compound & system & functional & remark & result \\
\hline
amorphous HfO2 with 6.7 OH/nm² after O-H* + Ru(cymene)(chd) → O-Ru(cymene)(chd·H)* & reaction Ru(cymene)(chd·H)* + H2 → Ru(chd·H)(H2)* + cymene (with the co-reactant's H-H bond parted), 1.19 nm² cell & HSE06-D3(BJ)//r2SCAN+rVV10 & not checked against measurements; a structure isn't fully relaxed; one patch of a glass that a learned potential made & final-state energy with products adsorbed, relative to reactants at infinite separation -0.09 eV; net reaction energy with reactants and products at infinite separation 0.86 eV; energy of the separated products relative to the separated reactants, with surface annealing 0.34 eV; energy of desorption of the volatile product 0.95 eV \\
clean (100) surface of TiN & reaction [C7H6O]* + Mo(CO)6 → [C7H6O]Mo(CO)5* + CO at a full inhibitor layer of benzaldehyde (bound by benzaldehyde → benzaldehyde*; 2.2 per nm²), 1.78 nm² cell & rev-vdW-DF2//r2SCAN+rVV10 & not checked against measurements; its electronic state is in doubt; other bonds change too & final-state energy with products adsorbed, relative to reactants at infinite separation 0.39 eV; net reaction energy with reactants and products at infinite separation 0.61 eV \\
bare molybdenum(110) & reaction Ru(cymene)(chd) → C16H21Ru* + H* (by C-H scission; Ru(cymene)(chd) = (1,3-cyclohexadiene)(p-cymene)ruthenium), 1.12 nm² cell & optB88-vdW//r2SCAN+rVV10 & not checked against measurements & final-state energy with products adsorbed, relative to reactants at infinite separation -3.19 eV \\
amorphous InGaZnO4 with 6.9 OH per 100 Å² of surface & reaction MoF6 → MoF5* + F* (with one of the surface's O pulled off it and onto the Mo), 1.16 nm² cell & r2SCAN+rVV10 & not checked against measurements; one patch of a glass that a learned potential made; other bonds change too; the slab has a lower form & final-state energy with products adsorbed, relative to reactants at infinite separation -2.28 eV \\